First-principles data

| Crystal | Space group | Method | Root-mean-square Fermi velocity [10⁵ m/s] | Plasma frequency along a [eV] | Plasma frequency along b [eV] | Plasma frequency along c [eV] |
|---|---|---|---|---|---|---|
| Al5Co6Mn | Cmmm | r2SCAN | 3.14 | 3.88 | 2.75 | 1.72 |
| Co2GaTi | Fm-3m | r2SCAN | 5.18 | 3.79 | 3.79 | 3.79 |
| CeCoFe | Imma | r2SCAN | 2.29 | 3.01 | 2.98 | 2.80 |
| Al3Ni2Th | P6/mmm | r2SCAN | 5.87 | 5.01 | 5.01 | 4.28 |
| NbWSi | Pnma | r2SCAN | 4.09 | 4.73 | 3.51 | 3.68 |
| ScSiW | Pnma | r2SCAN | 3.92 | 2.47 | 3.64 | 3.15 |
| Al5Cu5Sr2 | Amm2 | r2SCAN | 4.76 | 3.16 | 3.21 | 3.47 |
| GeNiPr | Pnma | r2SCAN | 2.48 | 2.60 | 3.21 | 2.50 |
| Fe5Co6Al | Immm | r2SCAN | 9.04 | 6.08 | 5.93 | 5.79 |
| Al5CuZr2 | Pbam | r2SCAN | 7.80 | 4.83 | 4.78 | 4.86 |
| Al2GeMn3 | P4/mmm | r2SCAN | 3.81 | 3.76 | 3.76 | 2.79 |
| Ge7Ni16Sc6 | Fm-3m | r2SCAN | 2.53 | 2.84 | 2.84 | 2.84 |
| HoIrSn | P-62m | r2SCAN | 3.70 | 2.89 | 2.89 | 4.28 |
| Al2CeCu4 | I4/mmm | r2SCAN | 2.91 | 2.93 | 2.93 | 3.07 |
| Al2CuV | P4/mmm | r2SCAN | 4.25 | 3.00 | 3.00 | 4.11 |
| Co4Mn3Si | I4/mmm | r2SCAN | 2.47 | 2.77 | 2.77 | 2.94 |